DFT results

Q: What does HSE06 give for the (010) Ru5Rh surface [Cm] (6.7 Å thick film)?
A: The calculated bandgap energy is 0.00 eV.

Task: estimate the HSE06 result for a neutral As-on-P antisite (next to 4 Al) in In2Al3P2As3 [Imm2] (30-atom cell).
Answer: calculated widest band gap in the vicinity of the Fermi level 1.800 eV and calculated electronic gap between occupied and empty levels 1.800 eV

Task: estimate the optB86b-vdW result for CrW5Pt2 [P-4m2].
Answer: net magnetization 0.09 μB/atom

Task: estimate the r²SCAN+SOC result for the (10-10) ThNF surface [R-3m] (3.4 Å thick film).
Answer: ionization potential (IP) 4.81 eV

Task: estimate the PBEsol result for BaScAs [P4/nmm].
Answer: electronic DOS in a window of about ±0.2 eV centered on the Fermi energy 1.050 states/eV per atom, Voigt–Reuss–Hill shear modulus 13.47 GPa, polycrystalline Young's modulus (Hill) 33.99 GPa, elastic constant C11 72.06 GPa, elastic constant C12 19.90 GPa and elastic constant C13 11.82 GPa

Q: What does AM05 give for the (11-20) surface of KCdBiCl6 [P312] (10.4 Å film)?
A: The ionization potential (IP) is 6.88 eV.

Task: estimate the PBEsol result for V8Co3Pd9 [Cm] (remark: doubtful).
Answer: calculated bandgap energy 0.00 eV

Task: estimate the HSE06 result for Sb substituting for Bi in Bi2O2Te [I4/mmm] (5.56% Sb).
Answer: cell parameter a 3.962 Å, c lattice constant 12.93 Å, average nearest-neighbor distance at the 4-coordinate dopant site 2.112 Å and relative change in volume per atom 1.097 %

Q: What does r²SCAN+SOC give for In2Pd4SnSbBi2 [Cm]?
A: The electronic DOS in a window of about ±0.4 eV centered on the Fermi energy is 0.382 states/eV per atom.

Q: What does MACE-MPA-0 (machine-learned potential) give for a neutral vacant aluminum site (Va_Al) (next to 11 Al and 1 Ge) in Al8Ge [I4/mmm] (supercell of 27 atoms, under germanium-rich conditions)?
A: The formation energy E_f is 0.59 eV.

Task: estimate the OFR2 result for a neutral vacant magnesium site (Va_Mg) (next to 5 Al, 8 Mg and 1 Sr) in SrMg7Al5 [Cm] (periodic cell with 26 atoms).
Answer: electronic DOS in a window of about ±0.4 eV centered on the Fermi energy 0.414 states/eV per atom

Task: estimate the v2-sregTM result for the (110) Rb2NbF2Br4 surface [C2/m] (11.9 Å thick film) (remark: doubtful: a missing or small moment may come from starting with too little spin, or none).
Answer: work function 4.24 eV

Task: estimate the r2SCAN result for the (001) surface of CaMgGe [Pnma] (16.6 Å film).
Answer: calculated Eg (direct) 0.293 eV

Q: What does optPBE-vdW give for the (11-20) YVN2 surface [P63/mmc] (7.7 Å thick film)?
A: The net magnetization is 0.12 μB/atom.

Task: estimate the HSE06 result for a (0001) film of CaY3 (about 11 Å thick ({0001} on the underlying hexagonal axes), with Mg for the outermost Ca) (remark: doubtful: this k-mesh is coarse for a metal).
Answer: work function 3.09 eV

Q: What does r2SCAN give for a silver-on-cadmium substitution (Ag_Cd) in ordered Cd0.4Zn0.6O [Imm2] (on 1 of 6 sublattice sites)?
A: The net spin magnetic moment per cell is 1 Bohr magnetons and the highest spin magnetic moment among all atomic sites is 0.312 Bohr magnetons.

Task: estimate the r2SCAN result for a neutral vacant palladium site (Va_Pd) (site 2 of 3) in Fe4PtPd3 [Cmmm] (vs. pure elements, 32 atoms/cell) (remark: doubtful: it includes the strain energy of another functional's geometry).
Answer: formation energy E_f 1.83 eV

Task: estimate the SevenNet-0 (machine-learned potential) result for SrCo2Ga2 [I4/mmm] (remark: without LO-TO splitting).
Answer: ω_max(Γ) 267 1/cm

Task: estimate the HSE06 result for the (010) ordered Ga0.75Al0.25As0.5Sb0.5 surface [Cm] (8.4 Å thick film).
Answer: calculated bandgap energy 1.45 eV

Q: What does r2SCAN give for Hf substituting for In in zinc-blende InP [F-43m] (1 in 16)?
A: The substitution energy E_sub is 0.24 eV.

Q: What does PBEsol give for the (11-20) surface of CuH [P63mc] (8.5 Å film)?
A: The ionization potential (IP) is 4.56 eV.

Task: estimate the HSE06 result for the (001) Ru5PdGa6 surface [Immm] (12.7 Å thick film).
Answer: electronic DOS in a window of about ±0.2 eV centered on the Fermi energy 0.446 states/eV per atom

Q: What does PBEsol give for Sc3PtGa2Al3 [P-62m]?
A: The electronic DOS in a window of about ±0.4 eV centered on the Fermi energy is 0.292 states/eV per atom.

Q: What does r²SCAN+rVV10 give for Ru substituting for Al (next to 6 Al and 6 Co) in Co2Al5 [P63/mmc] (1 in 20)?
A: The substitution energy E_sub is 1.10 eV.

Task: estimate the PBEsol result for a neutral vacant tellurium site (Va_Te) (next to 1 Cd and 3 Zn) in ordered Cd0.2Zn0.8Te [I-4] (vs. pure elements, 30 atoms/cell).
Answer: formation energy E_f 2.79 eV

Q: What does r2SCAN give for ordered Sn0.2Ge0.8Se0.5S0.1Te0.4 [Amm2]?
A: The mean nearest-neighbour distance of S is 2.398 Å.

Q: What does rVV10 give for an iodine-on-selenium substitution (I_Se) (site 3 of 3) in NbMo3S2Se6 [P-6m2] (on 1 of 18 sublattice sites)?
A: The electronic DOS in a window of about ±0.4 eV centered on the Fermi energy is 0.372 states/eV per atom.

Q: What does HSEsol give for the (11-20) VPdS2 surface [P-6m2] (7.7 Å thick film)?
A: The work function is 4.81 eV.

Q: What does TASK give for Sr6HfO8 [Fm-3m]?
A: The hole effective mass (harmonic mean over directions) is 1.379 m0.

Q: What does r2SCAN give for the (010) PdGaF6 surface [P-1] (3.7 Å thick film)?
A: The average nearest-neighbor distance ⟨dNN⟩ is 1.861 Å, the vertical distance between the film's topmost and bottommost nuclei is 3.092 Å and the shortest nearest-neighbor distance is 1.760 Å.

Task: estimate the r2SCAN result for a neutral vacant nickel site (Va_Ni) (next to 4 Fe, 6 Ni and 2 Pt) in Fe3Pt2Ni7 [P4/mmm] (periodic cell with 48 atoms).
Answer: average nearest-neighbor outward relaxation at the defect site -0.024 Å and largest atomic shift in the host crystal 0.088 Å

Q: What does r²SCAN+D4 give for a neutral vacant fluorine site (Va_F) in RbNaHgF6 [P312] (vs. pure elements, 27 atoms/cell)?
A: The formation energy E_f is 0.35 eV.